formula, space group, functional, calculated band gap [eV]
O6SnSrTe, P312, an optimally tuned hybrid with spin-orbit coupling, 5.75
Ge2Te3, R-3c, HSEsol, 0.39